Computed values

## beryllium telluride (11-21) surface (space group P6₃mc, hexagonal)
r2SCAN+rVV10 results
remark: may be polar
surface formation energy: 0.73 J m-2

## CsSbCl₃ (221) surface (space group Pm-3m, cubic)
r2SCAN+rVV10 results
surface formation energy: 0.11 J m-2